DFT results

Q: What does r2SCAN on r2SCAN+rVV10 geometries give for a W atom (in Cl4W; bonded to 4 Cl, and to 2 O of the surface) of the adsorbed product of the step O-H* + WCl5 → O-WCl4* + HCl on monoclinic HfO2(-111) hydroxylated to 2.3 bridged and 2.3 terminal OH groups/nm² (coverage = 0.76/nm2) (remark: the product may have lower forms)?
A: The W Bader charge (ground state) is 2.40 e, the Bader charge on W in the core-hole state, including the charge of the hole is 2.23 e, the local spin magnetic moment on W in the ground state is 0.80 μB, the local spin magnetic moment on W in the core-hole state is 0.75 μB and the change in adsorbate Bader electron population from the ground state to the core-hole state (overestimates electron transfer) is 0.53.